Calculated properties

TiNbC2 (space group R-3m, No. 166)
functional: PBEsol with the coupling to phonons
Sommerfeld constant γ: 4.39 mJ/(mol K²)

ordered In1.5Al0.5Se2.5S0.5 (space group Pm, No. 6)
functional: r2SCAN+rVV10
net spin moment: 0.00 μB per atom

rock-salt cesium fluoride (space group Fm-3m, No. 225)
functional: r2SCAN+rVV10
orientation-averaged dn/dp: 14.15 10⁻³ per GPa
max. stress optical coefficient (SOC): 5.7 per TPa
max. AOFM for longitudinal acoustic waves: 7.74 10⁻¹⁵ s³/kg
maximum Brillouin figure of merit n⁷p²/(ρv): 89.0 10⁻⁹ m² s/kg

antiperovskite Ca3PbN
functional: DFT (PBEsol)
phonon-limited electrical resistivity at room temperature in the lowest-resistivity direction: 58.51 μΩ cm
ρ_max/ρ_min over crystal directions: 1.00
phonon-limited electrical resistivity at 77 K from the Ziman formula: 9.65 μΩ cm
phonon-limited temperature coefficient of resistivity α (300 K): 0.369 % per K
Drude scattering time τ at room temperature: 9.4 fs
DFT-PBEsol intraband plasma frequency: 2.99 eV

KSbBr4 (space group C2/c, No. 15)
functional: r2SCAN+rVV10 with independent particles and HSE06's gap, at 589 nm
double refraction at 589 nm (if that is longer than the direct-gap wavelength): 0.117
sub-direct-gap refractive index n(589 nm): 2.21

ZrRuSb (space group F-43m)
functional: DFT (PBEsol)
300 K nanowire resistivity for a square cross section 8 nm on a side: 67.1 μΩ cm

K2LuScS4 (space group P2/m, No. 10)
functional: DFT (r2SCAN)
high-frequency dielectric constant ε∞ (r2SCAN): 4.81

MgPt5Si (space group P4/mmm, No. 123)
functional: DFT (r2SCAN)
mass density: 15.86 g/cm^3
energy above the lowest-energy combination of other phases: 11 meV/atom
cohesive energy: 5.66 eV per atom
N(EF): 0.59 per eV per atom